First-principles data

| Compound | Method | Remark | Result |
|---|---|---|---|
| Fd-3m Pd13Te3(100)/P4/mmm Sr2Nb5O9(001) interface | r2SCAN+rVV10 | - | work of separation per unit area 1.56 J/m^2; shortest nearest-neighbor distance across the interface 2.17 Å; contact potential difference (CPD) 2.98 eV |
| Fm-3m NaI(110) on I-42d CuGaSe2(110) | r2SCAN+rVV10 | - | work of separation per unit area 0.293 J/m^2; shortest nearest-neighbor distance across the interface 2.77 Å; interface dipole (ID) -1.14 eV |
| I4/mcm Cr5B3(112)/Fm-3m TiC(100) interface | r2SCAN+rVV10 | - | work of separation per unit area 3.94 J/m^2; shortest nearest-neighbor distance across the interface 1.63 Å; contact potential difference (CPD) 0.419 eV |
| P-3m1 SrZn2P2(0001) on Pnma MoO3(100) | r2SCAN+rVV10 | - | work of separation per unit area 0.629 J/m^2; shortest nearest-neighbor distance across the interface 2.13 Å; interface dipole (ID) -1.77 eV |
| P63/mmc CaIn2P2(0001)/I4122 CdAs2(100) interface | r2SCAN+rVV10 | - | work of separation per unit area 1.31 J/m^2; shortest nearest-neighbor distance across the interface 2.61 Å; interface dipole (ID) 0.161 eV |
| Fm-3m MgS(100)/P63mc CdS(10-10) interface | r2SCAN+rVV10 | - | work of separation per unit area 0.584 J/m^2; shortest nearest-neighbor distance across the interface 2.52 Å; interface dipole (ID) -0.891 eV |
| Pnma Sb2Se3(100)/P-4m2 InGaAs2(100) [zincblende (110)] interface | r2SCAN+rVV10 | - | work of separation per unit area 0.351 J/m^2; shortest nearest-neighbor distance across the interface 2.82 Å; interface dipole (ID) -0.419 eV |
| Fm-3m Cu(111) on P63/mmc Al5C3N(0001) | r2SCAN+rVV10 | this method failed a lab check: work of separation | work of separation per unit area 1.40 J/m^2 |
| Pm-3m LaSn3(110)/P213 ZrOS(110) interface | r2SCAN+rVV10 | this method failed a lab check: work of separation | work of separation per unit area 1.00 J/m^2 |
| Fm-3m K2Te(111)/I-42d CuInS2(103) interface, fit 2 | r2SCAN+rVV10 | - | work of separation per unit area 0.552 J/m^2; shortest nearest-neighbor distance across the interface 2.78 Å; interface dipole (ID) -2.22 eV |
| Pnma La2TiO5(100) on Fdd2 Sr3As4(010), fit 2 | r2SCAN+rVV10 | - | work of separation per unit area 0.967 J/m^2; shortest nearest-neighbor distance across the interface 2.36 Å; interface dipole (ID) 0.138 eV |
| P-3m1 HfS2(0001) on C2/c Bi2Ti4O11(20-1) | r2SCAN+rVV10 | - | work of separation per unit area 0.483 J/m^2; shortest nearest-neighbor distance across the interface 2.09 Å; interface dipole (ID) 1.11 eV |
| Fd-3m LaRu2(111) on C2/m Ga4GeO8(20-1) | r2SCAN+rVV10 | this method failed a lab check: work of separation | work of separation per unit area 1.49 J/m^2 |
| Fm-3m Al(111)/Pcca BiGaO3(100) interface, fit 3 | r2SCAN+rVV10 | this method failed a lab check: work of separation | work of separation per unit area 1.81 J/m^2 |
| Pnma SrH2(100)/F-43m GaP(110) interface | r2SCAN+rVV10 | - | work of separation per unit area 1.23 J/m^2; shortest nearest-neighbor distance across the interface 1.62 Å; interface dipole (ID) -1.65 eV |
| Fm-3m Au(110)/Cmc21 BaZnF4(010) interface | r2SCAN+rVV10 | this method failed a lab check: work of separation | work of separation per unit area 0.486 J/m^2 |
| Fm-3m LiCl(100)/I4/mcm BaTe2(100) interface | r2SCAN+rVV10 | - | work of separation per unit area 0.246 J/m^2; shortest nearest-neighbor distance across the interface 2.95 Å; interface dipole (ID) -0.942 eV |
| P4/nmm TmOI(001)/P42/mnm SnO2(100) interface | r2SCAN+rVV10 | - | work of separation per unit area 0.215 J/m^2; shortest nearest-neighbor distance across the interface 3.26 Å; interface dipole (ID) -0.247 eV |
| Pnma SrHfO3(010) on Pnma SrSnO3(010) | r2SCAN+rVV10 | - | work of separation per unit area 3.17 J/m^2; shortest nearest-neighbor distance across the interface 2.05 Å; interface dipole (ID) -1.91 eV |
| Fm-3m CaF2(110) on Pcca BiGaO3(001) | r2SCAN+rVV10 | - | work of separation per unit area 0.624 J/m^2; shortest nearest-neighbor distance across the interface 2.24 Å; interface dipole (ID) -1.19 eV |
| Ia-3 Gd2O3(110) on Fd-3m Si(110) | r2SCAN+rVV10 | - | work of separation per unit area 2.07 J/m^2; shortest nearest-neighbor distance across the interface 1.70 Å; interface dipole (ID) -3.39 eV |
| Fm-3m CaS(100)/P4/nmm PrSF(001) interface | r2SCAN+rVV10 | - | work of separation per unit area 1.13 J/m^2; shortest nearest-neighbor distance across the interface 2.70 Å; interface dipole (ID) -1.28 eV |
| Pcca BiGaO3(001) on P31c Si3N4(10-10) | r2SCAN+rVV10 | - | work of separation per unit area 2.43 J/m^2; shortest nearest-neighbor distance across the interface 1.62 Å; interface dipole (ID) -1.09 eV |
| P21/c Sr2B2O5(101) on Pnma ScAlO3(001) | r2SCAN+rVV10 | - | work of separation per unit area 1.24 J/m^2; shortest nearest-neighbor distance across the interface 1.49 Å; interface dipole (ID) -4.10 eV |